DFT results

Crystal; Space group; Case; Functional; Remark; V/N [Å³ per atom]
Ta4Cr3; P6/mmm; +1.2% uniaxial strain along [0001]; BEEF-vdW; -; 16
B5PAs3Sb; R3m; -; GFN1-xTB (tight binding); -; 13
SiGe; R-3m; -; HSE03; -; 22
Al2B3N5; R3m; -; r2SCAN meta-GGA; -; 8
TiAgSn; F-43m; -; rev-vdW-DF2; not the ground state; 21
ZrCuAg; P4/nmm; -; r2SCAN meta-GGA; -; 17
LaYNi4In2; P-6m2; -; r²SCAN+rVV10+SOC; -; 18
CuAu2Zn; P4mm; -; r2SCAN meta-GGA; -; 15
HfIrCu; Cmcm; -; AM05; -; 16
HfScAu8Zn2; P-1; at 4.5 GPa; optPBE-vdW; -; 18
IrAg5; Cmmm; -; PET-OMat-S (machine-learned potential); -; 17
Zn3InGaSe6; R3m; -; DFT-LDA; -; 23
Cd5Se3Te2; R3m; uniaxially strained by +1.5% along [0001]; HSE06 hybrid DFT; -; 32
SnSiGe2; Pmm2; uniaxially strained by -2.4% along [100]; TPSS; -; 25
BaSiSe3; C2/m; -; HSE06 hybrid DFT; -; 29
SrLu2Se4; Fd-3m; -; r2SCAN meta-GGA; -; 31